Simulation summary

At the transition-state theory with Eckart tunneling on ωB97M-V//ωB97X-D3(BJ) level, the gas-phase protolysis Ta(CH3)3Cl2 + PH3 → Ta(CH3)2(PH2)Cl2 + CH4 (remark: this method missed its lab check on rates) shows a log10 P$_{rxn}$ (per collision, T = 100 °C, high-pressure limit) of -19.5, a log10 P$_{rxn}$ (per collision, T = 200 °C, high-pressure limit) of -16.4, a log10 P$_{rxn}$ (per collision, T = 300 °C, high-pressure limit) of -14.4 and a log10 P$_{rxn}$ (per collision, T = 400 °C, high-pressure limit) of -12.9.

At the ωB97X-D3(BJ) level, Sc(N(CH$_3$)$_2$)3(g) + N$_2$H$_4$(g) → Sc(N(CH$_3$)$_2$)2(NH$_2$NH)(g) + HN(CH$_3$)$_2$(g) shows a length of the newly formed Sc–N bond in the first product of 2.02 Å, a BO_Mayer(Sc–N) of the new bond in product 1 of 1.11, a q$_{Hirshfeld}$(Sc) in product 1 of 0.63 e, a r(H–N) for the bond formed in the second product of 1.01 Å and a Mayer bond order (MBO) of the newly formed H–N bond in the second product of 0.98.

At the r2SCAN with HSE06 band edges level, Li$_\text{Ti}$ in cubic STO (space group Pm$\bar{3}$m) (remark: the host's gap is unsure; the carriers probably lie mostly on the host's atoms) shows a (+/0) CTL above the VBM of 0.58 eV and a (+/0) CTL below the CBM of 2.75 eV.

At the GGA-PBEsol level, Sn in the Σ5 (001) twist grain boundary of FCC Ir (A = 0.74 nm² per solute) (remark: the same calculation in r2SCAN missed its lab check) shows a solute segregation energy to the lowest-energy site from a substitutional site in bulk Ir (negative if bound) of -0.93 eV.

At the RPBE//rev-vdW-DF2 level, the reaction Ni(tmeda)Cl2(g) + 8/3 SiH3N(CH3)2(g) → NiSi2(s) + tmeda(g) + 2/3 SiHCl3(g) + 8/3 HN(CH3)2(g) + 7/3 H2(g) (tmeda: tetramethylethylenediamine) (remark: this method missed its lab check, putting depositions too far uphill) shows a reaction energy from total electronic energies of -1.90 eV, a reaction Gibbs energy at 200 °C with all gaseous species at partial pressures of 1 bar of -3.72 eV, a reaction Gibbs energy at 300 °C with all gaseous species at partial pressures of 1 bar of -4.09 eV and a reaction Gibbs energy at 400 °C with all gaseous species at partial pressures of 1 bar of -4.46 eV.

According to TASK, near-interfacial In_i defect in an a-Al$_2$O$_3$/a-InGaZn$_4$O$_7$ stack (4.5 Å into the amorphous Al2O3 from interface 2, bonded to 6 O at charge +3, bonded to 1 Al + 1 O at charge +1) (remark: one site in one model; the same calculation in HSE06 missed its lab check) has a disproportionation energy U_eff for 2 D^q → D^(q+1) + D^(q−1), q = +2 of -0.74 eV.

According to rev-vdW-DF2, Rh(acac)(CO)$_2$(ads) → Rh(CH$_3$C(O)CHC(CH$_2$)O)(CO)$_2$(ads) + H(ads) on Rh(111) at a preadsorbed Zn coverage of 15.9 nm⁻² (1.57 nm² cell, acac: acetylacetonate) (remark: this method missed its lab check on clean surfaces' barriers) has a barrier height from the adsorbed reactant to the transition state of 1.38 eV and an apparent activation barrier, referenced to the gas-phase reactant of 0.52 eV.

At the rev-vdW-DF2 level, an ordered monolayer of the carboxylic acid C13H10O2 (R-COOH → RCOO* + ½ H2, R = biphenyl-4-yl) on clean aluminum (111) surface (packing density 4.15 molecules/nm², 2 per supercell) (remark: this kind of calculation missed its lab check; such changes were mostly too negative; a thicker slab binds a little more weakly) shows a work function change upon coating of -1.44 eV.